Calculated properties

Within PBEsol, vanadium cadmium mercury germanide (V$_{12}$CdHgGe$_{2}$) (Fm$\bar{3}$) is found to have an enthalpy of mixing ΔH$_{mix}$ from the Pm$\bar{3}$ end members V$_{6}$HgGe and V$_{6}$CdGe of -2.111 meV per atom.